{"compound": "rhombohedral Eu₂Mn₅Al₁₂", "space_group": "R3̄m", "method": "DFT (r2SCAN)", "electrons per atom (filled shells, Al 3p)": 2.3, "band centre from the Fermi level (filled shells, Al 3p) [eV]": -3.65}
{"compound": "SrAl2Te4", "space_group": "Cccm", "method": "r2SCAN+rVV10", "quadrupole coupling size (Al) [MHz]": 1.37, "highest NQR line (Al) [MHz]": 0.396}
{"compound": "hexagonal FrCoBr₃", "space_group": "P6₃/mmc", "method": "r2SCAN+U+rVV10", "electron mass (in the ab plane) [m_e]": 32, "electron mass (along c) [m_e]": 18}
{"compound": "MgAl3SiO6(BO3)", "space_group": "Pnma", "method": "r2SCAN shifted to the HSE06 gap", "onset of direct absorption at 1 per μm [eV]": 7.47, "theoretical onset above band gap [eV]": 0.72, "onset of direct absorption at 10 per μm [eV]": 8.46, "direct absorption at 589 nm [per μm]": 0.00, "efficiency of an ideal solar cell 0.5 μm thick by direct absorption [%]": 0.0}
{"compound": "orthorhombic SmTiO₃", "space_group": "Pnma", "method": "r2SCAN+U", "other spins edge below the valence band top [eV]": 3.12, "other spins edge above the conduction band bottom [eV]": 0.51}
{"compound": "Li2CuSiO4", "space_group": "I-42m", "method": "hybrid DFT (HSE06)", "sizes of the largest moments within atomic spheres (Cu) [μB]": 0.76}
{"compound": "triclinic BaLa₇Mg₅Nb₃O₂₄", "space_group": "P1", "method": "DFT (r2SCAN)", "electrons per atom (filled shells, Nb 4d)": 2.5, "band centre from the valence band top (filled shells, Nb 4d) [eV]": -3.81, "electrons per atom (filled shells, O 2p)": 5.0, "band centre from the valence band top (filled shells, O 2p) [eV]": -2.02}
{"compound": "ZrFe4P2", "space_group": "P42/mnm", "method": "DFT (r2SCAN)", "mean Bader basin volume (Zr) [Å³]": 13.3, "mean Bader basin volume (Fe) [Å³]": 11.0, "mean Bader basin volume (P) [Å³]": 16.3}
{"compound": "triclinic Cr₃(PO₄)₂ (chromous phosphate)", "space_group": "P1̄", "method": "r2SCAN+U shifted to the HSE06 gap", "refractive index at long wavelengths": 1.74, "electronic permittivity": 3.02, "refractive index at 589 nm": 1.76, "birefringence at long wavelengths": 0.048, "birefringence at 589 nm": 0.050, "Abbe number": 50}
{"compound": "monoclinic Cs₂TlYBr₆", "space_group": "P2₁/c", "method": "r2SCAN+rVV10", "volume [Å³/atom]": 39.2}
{"compound": "PdTeI", "space_group": "P42/mmc", "method": "r2SCAN+rVV10", "width of hyperbolic range [eV]": 1.01, "mean interband ε2 from 800 to 2500 nm": 6.3}
{"compound": "Sc6SiAs2Se3", "space_group": "C2/m", "method": "DFT (r2SCAN)", "electrons per atom (filled shells, As 4p)": 4.1, "band centre from the Fermi level (filled shells, As 4p) [eV]": -3.39, "electrons per atom (filled shells, Se 4p)": 4.8, "band centre from the Fermi level (filled shells, Se 4p) [eV]": -4.72}
{"compound": "rhombohedral CaCu₃Se₃", "space_group": "R3̄", "method": "DFT (r2SCAN)", "plasma frequency [eV]": 2.30, "rms Fermi velocity [×10⁵ m/s]": 2.67, "resistivity times mean free path [×10⁻¹⁶ Ω m²]": 27.2, "lowest plasma frequency [eV]": 1.83, "highest plasma frequency [eV]": 2.51, "resistivity times mean free path along best axis [×10⁻¹⁶ Ω m²]": 23.0}
{"compound": "tetragonal Ba₈As₅H", "space_group": "I4̄", "method": "r2SCAN+rVV10", "electron density of states mass [m_e]": 2.2, "effective density of conduction states at 300 K [per cm³]": 8.4e+19, "distance to the next conduction band [eV]": 0.02, "hole mass [m_e]": 1.4, "hole density of states mass [m_e]": 3.2, "effective density of valence states at 300 K [per cm³]": 1.5e+20}
{"compound": "Hf3ZrC2", "space_group": "R-3m", "method": "DFT (r2SCAN)", "nearest neighbours (Hf–C) [Å]": 2.26, "nearest neighbours (Zr–C) [Å]": 2.30}
{"compound": "orthorhombic RbCeHgTe₃", "space_group": "Cmcm", "method": "r2SCAN+rVV10", "volume [Å³/atom]": 36.5}
{"compound": "TaNb5Sn2", "space_group": "P-4m2", "method": "DFT (r2SCAN)", "states at the Fermi level per eV per atom of its element (Ta 5d)": 1.29, "states at the Fermi level per eV per atom of its element (Nb 4d)": 1.34, "states at the Fermi level per eV per atom of its element (Sn 5s)": 0.030, "states at the Fermi level per eV per atom of its element (Sn 5p)": 0.29}
{"compound": "monoclinic Sc₆As₃SeS₂", "space_group": "C2/m", "method": "DFT (r2SCAN)", "plasma frequency [eV]": 4.34, "rms Fermi velocity [×10⁵ m/s]": 6.07, "resistivity times mean free path [×10⁻¹⁶ Ω m²]": 16.6, "lowest plasma frequency [eV]": 4.09, "highest plasma frequency [eV]": 4.71, "resistivity times mean free path along best axis [×10⁻¹⁶ Ω m²]": 14.6}
{"compound": "Y2Cu2P3", "space_group": "C2/m", "method": "DFT (r2SCAN)", "elastic constant (C44) [GPa]": 65.9, "elastic constant (C55) [GPa]": 68.8, "elastic constant (C66) [GPa]": 46.9, "elastic constant (C15) [GPa]": -6.9, "elastic constant (C25) [GPa]": 6.5, "elastic constant (C35) [GPa]": -16.9}
{"compound": "tetragonal CaY₂InO", "space_group": "P4/mmm", "method": "DFT (r2SCAN)", "electrons per atom (filled shells, O 2p)": 5.0, "band centre from the Fermi level (filled shells, O 2p) [eV]": -6.31}
{"compound": "monoclinic Bi₃SbSe₆", "space_group": "P2₁/m", "method": "r2SCAN+rVV10", "hole density of states mass [m_e]": 2.3, "effective density of valence states at 300 K [per cm³]": 8.5e+19, "distance to the next valence band [eV]": 0.07}
{"compound": "orthorhombic UWO₅", "space_group": "P222₁", "method": "r2SCAN+U", "effective density of valence states at 300 K [per cm³]": 2.2e+20, "distance to the next valence band of its spin [eV]": 0.17, "distance to the valence top of the other spin [eV]": 0.26}
{"compound": "tetragonal SrHCl (strontium hydride chloride)", "space_group": "P4/nmm", "method": "DFT (r2SCAN)", "hole mass (in the ab plane) [m_e]": 6.8, "hole mass (along c) [m_e]": 18}
{"compound": "trigonal SrNb₂O₆ (strontium metaniobate)", "space_group": "P3̄1m", "method": "DFT (r2SCAN)", "bulk over shear modulus": 2.36, "longitudinal sound speed [km/s]": 5.82, "transverse sound speed [km/s]": 3.03, "mean sound speed [km/s]": 3.39, "Debye temperature [K]": 415, "minimum lattice thermal conductivity [W/(m K)]": 1.1}